DFT results

Crystal	Space group	Method	Result
CrRh4RuAl2	P4/mmm	BEEF-vdW	ΔE_f -0.45 eV per atom
NiAl	P2_13	MS2	DOS within ~0.2 eV of E_F 0.339 states/eV per atom